Simulation summary

Formula & System & Theory & Remark & Result \\
\hline
free-standing (010) slab of polar orthorhombic (Pca21) HfO$_2$ with 8 cation layers & polar axis ∥ c, double-sided H$_2$O adsorption at 2 per 26 Å² per face & r²SCAN+rVV10 & this method missed its lab check & surface energy (mean of both faces, relative to the crystal and free H2O at 0 K) -0.14 J/m2; energy change from the bare film (per H2O taken up, negative if favorable) -2.028 eV \\
unsupported (110) nanosheet comprising 4 cationic layers of t-Hf$_{0.5}$Zr$_{0.5}$O$_2$ (P42/nmc) & clean symmetry-constrained slab with alternating Hf and Zr planes, indexed to a 3.6 Å × 3.6 Å × 5.2 Å cell & HSE06 on r²SCAN+rVV10 geometries & not checked against measurements; keeps its phase only while its symmetry is held & surface energy (mean of both faces) 2.02 J/m2; energy relative to the bulk monoclinic (P21/c) phase 953.1 meV per cation; magnitude of the difference between its faces' vacuum levels 0.00 eV \\
free-standing (011) slab of polar orthorhombic (Pca21) ZrO$_2$ with 8 cation layers & polar axis ∥ c, H$_2$O adsorbed on both sides (1 per side per 38 Å² cell), the positive side losing 1 H⁺ per cell to the negative side & LDA on r²SCAN+rVV10 geometries & not checked against measurements & surface energy (mean of both faces, relative to the crystal and free H2O at 0 K) 0.80 J/m2; energy relative to the bulk monoclinic (P21/c) phase and free H2O at 0 K 276.8 meV per cation; energy of the crystal that it was cut from relative to the bulk monoclinic (P21/c) phase 40.1 meV per cation \\
a free-standing (010) film of 6 cation layers cut from brookite (Pbca) TiO2 & indexed on a 9.2 × 5.4 × 5.1 Å cell, bare & r²SCAN+rVV10 & not checked against measurements & surface energy (mean of both faces) 1.28 J/m2; magnitude of the difference between its faces' vacuum levels 0.00 eV \\